Simulation summary

r²SCAN+rVV10 predicts that the reaction BCl3 → BCl2* + Cl* (opening one of the surface's Si-O bonds) on SiO$_2$ (amorphous, dried, strained exposed Si, 1.4 free OH/nm²) (1.45 nm² surface unit cell) (remark: one patch of a glass that a learned potential made; the slab has a lower form) has a Bader net atomic charge of the reacting Si at the saddle point of 3.30 e, a Bader net atomic charge of the reacting O at the saddle point of -1.64 e, a Bader net atomic charge of the reacting B at the saddle point of 2.13 e and a Bader net atomic charge of the reacting Cl at the saddle point of -0.71 e.